## InGaP₂ (space group Pmn2₁), -2.25% biaxial strain parallel to (001), zero out-of-plane strain
DFT-PBE results
lowest zone-center optical phonon frequency (negative if imaginary): 58.24 1/cm

## Nb₂Pt₃Co₃ (space group P4̄m2)
MACE-MPA-0 (machine-learned potential) results
lowest zone-center optical phonon frequency (negative if imaginary): 95.80 1/cm

## Ga₂PAs (space group P3m1), +4.5% [112̄0]/[11̄00] shear strain
PET-OMat-S+D3(BJ) (machine-learned potential) results
lowest zone-center optical phonon frequency (negative if imaginary): 58.00 1/cm

## MgCdTe₂ (space group P4̄m2), -1.6% uniaxial strain parallel to [001]
PET-OMat-S (machine-learned potential) results
lowest zone-center optical phonon frequency (negative if imaginary): 44.50 1/cm

## Ge₇Si (space group P3m1), -2.25% strain along [112̄0], no Poisson relaxation
PET-OMAD-S (machine-learned potential) results
lowest zone-center optical phonon frequency (negative if imaginary): 48.09 1/cm

## marcasite-type ruthenium diantimonide, ε_biax = -0.75% in the (100) plane
PET-OMat-S (machine-learned potential) results
lowest zone-center optical phonon frequency (negative if imaginary): 86.19 1/cm

## Sn₂GeSi (space group Pmm2), ε_biax = +1% in the (001) plane
DFT (LDA) results
lowest zone-center optical phonon frequency (negative if imaginary): 51.40 1/cm

## magnesium telluride (MgTe) (space group P6₃mc)
DFT-PBE results
lowest zone-center optical phonon frequency (negative if imaginary): 30.97 1/cm

## cubic potassium antimonide, external pressure of 3 GPa
DFT-r2SCAN results
lowest zone-center optical phonon frequency (negative if imaginary): 85.78 1/cm

## ZrHfO4 (space group P-4m2)
PW91 results
lowest zone-center optical phonon frequency (negative if imaginary): 79.66 1/cm

## SnGe₂Si₃N₈ (space group Pm), ε_biax = -2.4% in the (010) plane
DFT-PBE results
lowest zone-center optical phonon frequency (negative if imaginary): 90.61 1/cm
average high-frequency dielectric constant: 5.051
long-wavelength index of refraction (isotropic average): 2.247

## SiGe (space group Cm), ε_biax = -1.6% in the (010) plane
MACE-MPA-0 (machine-learned potential) results
lowest zone-center optical phonon frequency (negative if imaginary): 98.30 1/cm